Within r²SCAN+U, MgNiSnO₄ in Imma is found to have a magnesium electric field gradient (Vzz) of -0.34 ×10²¹ V/m², an asymmetry parameter of the electric field gradient at Mg of 0.49, a Mg quadrupolar coupling magnitude of 1.64 MHz, a maximum magnesium nuclear quadrupole resonance (NQR) frequency of 0.472 MHz, a nickel electric field gradient (Vzz) of 2.61 ×10²¹ V/m² and an asymmetry parameter of the electric field gradient at Ni of 0.15.
Within r²SCAN+U, VAsO₂ in C2/m is found to have a vanadium electric field gradient (Vzz) of -7.49 ×10²¹ V/m², an asymmetry parameter of the electric field gradient at V of 0.43, a V quadrupolar coupling magnitude of 9.41 MHz, a maximum vanadium nuclear quadrupole resonance (NQR) frequency of 1.98 MHz, an arsenic electric field gradient (Vzz) of 28.0 ×10²¹ V/m² and an asymmetry parameter of the electric field gradient at As of 0.02.